Formula & Space group & Case & Method & Calculated least direct gap [eV] & lab value \\
\hline
α-quartz GeO2 & - & - & HSE06 & 5.57 & band gap = 6.6 eV (hexagonal, quartz type) \\
La10OSe14 & I41/acd & on the r2SCAN+rVV10 structure & PBE0 & 3.00 & - \\